Calculated properties

| Formula | Symmetry | Case | Theory | B0 [GPa] |
|---|---|---|---|---|
| AgPb | P4/mmm | 1 + 1 superlattice | PBEsol | 67 |
| monoclinic KNaH₂O₂ | Pm, No. 6 | - | MACE-MPA-0 (machine-learned potential) | 11 |
| WMoSe2S2 | P-6m2 | 4 + 4 superlattice | PBE+D3(BJ) | 61 |
| orthorhombic Zn₂GeSe₂S₂ | Fmm2, No. 42 | 1:1 superlattice | PET-MAD-S 1.6+D3(BJ) (machine-learned potential) | 46 |
| cubic CaH₂ | Fm3̄m, No. 225 | - | PBEsol | 46 |
| trigonal ordered Zr₀.₅Ti₀.₅Se₂ | P3̄m1, No. 164 | - | LDA | 40 |
| monoclinic Al₃Ga₃P₂As₂Sb₂ | Pm, No. 6 | 1:1 superlattice | PET-MAD-S 1.6 (machine-learned potential) | 64 |
| hexagonal TiWAlC | P6₃mc, No. 186 | - | PET-OMAD-S (machine-learned potential) | 171 |
| MoGeSi | Cmmm | - | PET-OMat-S (machine-learned potential) | 177 |
| monoclinic NaAgIn₂Se₄ | Pc, No. 7 | 2:2 superlattice | PET-OMat-S+D3(BJ) (machine-learned potential) | 39 |
| Th2N2BrCl | P21/m | 2 + 2 superlattice | PBEsol | 79 |
| monoclinic Li₂Cu₂TiS₄ | Cm, No. 8 | 2:2 superlattice | PBE | 45 |